DFT results

Fe2Co3Ni3 (space group P-4m2), Mo substituting for Fe (next to 8 Co and 4 Ni), 1 in 8 by PET-OMat-S (machine-learned potential) -> substitution energy E_sub 0.36 eV
Mg6GaAl (space group P4/mmm), neutral Ga-on-Al antisite, 64-atom cell, from the pure elements by PET-OMat-S (machine-learned potential) -> formation enthalpy -0.34 eV
Y₂AuCuSi₂ (space group No. 187), neutral gold vacancy defect, pure-element reservoirs, 24-atom supercell by MACE-MPA-0 (machine-learned potential) -> formation enthalpy 1.75 eV
ZrFe₃B₂ (space group No. 191) by WC -> total magnetic moment per atom 0.40 Bohr magnetons per atom
Ir₁₆Al₁₅Co (space group No. 225) by r2SCAN+rVV10 -> mean density of states in a window of roughly ±0.4 eV centred on EF 0.195 states/eV per atom, spin polarisation near the Fermi level -0.93 %, max. atomic spin moment ms 2.116 μ_B
LaIrAl6 (space group P4/mmm) by vdW-DF-cx -> mean density of states in a window of roughly ±0.4 eV centred on EF 0.328 states/eV per atom
CaIn₆Sn (space group No. 123), cadmium substitutional on indium (site 1 of 2), on 1 of 24 sublattice sites by hybrid DFT (HSE06) -> substitution energy E_sub 0.14 eV
AgIn₂PSe₂ (space group No. 119), bismuth substitutional on selenium, on 1 of 10 sublattice sites by DFT (PBEsol) -> computed occupied-unoccupied gap 0.000 eV
Cu2CdSiS4 (space group I-42m), (100) surface, 5.4 Å film by hybrid DFT (HSE06) -> ionisation energy 6.40 eV
YRh₄Ga₂Al(101̄0) (space group No. 166), 5.0 Å slab by DFT (PBEsol) -> computed band gap 0.00 eV
Sc₈Se₆Te₅S (space group No. 6) by rev-vdW-DF2 (remark: doubtful) -> effective mass of electrons 0.56 m_0
Sb₄Te₃ (space group No. 166), phosphorus substitutional on antimony (site 2 of 4), on 1 of 32 sublattice sites by HISS -> computed occupied-unoccupied gap 0.079 eV
ordered Ta₀.₀₆₂₅Nb₀.₉₃₇₅ (space group No. 65), neutral niobium vacancy defect (site 5 of 7), in the niobium-rich limit, using a cell of 32 atoms by DFT (PBEsol) -> formation enthalpy 3.08 eV
LiAg₂VS₃Se (space group No. 8) by DFT (r2SCAN) -> atomic volume 26.7 Å³ per atom
Pt₂Te₃ (space group No. 12), lithium substitutional on platinum (next to 3 Pt and 3 Te), on 1 of 12 sublattice sites by TM -> mean density of states in a window of roughly ±0.4 eV centred on EF 0.368 states/eV per atom
LaScTa2O8 (space group P2) by LAK (remark: doubtful: it includes the strain energy of another functional's geometry) -> heat of formation -3.56 eV per atom
ZnBi2F8 (space group C2/m), (010) surface, 7.3 Å film by hybrid DFT (HSE06) -> surface energy 0.38 J/m2
NbCu2 (space group P6/mmm), (11-20) surface, 4.2 Å film by mBEEF -> workfunction 4.58 eV
HfZr₂S₂Se₄ (space group No. 8) by HSE12s -> harmonic mean of the directional hole effective masses 0.313 m_0
Ba₄Bi₂S (space group No. 12) by TASK -> effective mass of electrons 0.43 m_0
K₂HgTe₂(010) (space group No. 12), 14.1 Å slab by r2SCAN+D3(BJ)-ATM -> ionisation energy 4.90 eV
Ca₅MgTeS₅ (space group No. 8) by DFT (PBEsol) -> atomic volume 23.0 Å³ per atom
LiCdBO₃ (space group No. 174), neutral cadmium vacancy defect, pure-element reservoirs, 36-atom supercell by DFT (r2SCAN) -> formation enthalpy 5.34 eV
Hf2NiC (space group Cmcm), (110) surface, 16.4 Å film by DFT (LDA) (remark: doubtful: it includes the strain energy of another functional's geometry) -> surface energy 2.92 J/m2